Computed values

[rev-vdW-DF2] Zn(Me-amd) adsorbed on Cu(111), Me-amd: N,N'-dimethylacetamidinate: nearest surface Cu distance from adsorbate Zn = 2.39 Å, nearest surface Cu distance from adsorbate N = 2.05 Å, maximum C-N bond length within the adsorbate = 1.47 Å, C-C bond length of the adsorbed species = 1.51 Å, zinc–nitrogen bond length in the adsorbate = 1.93 Å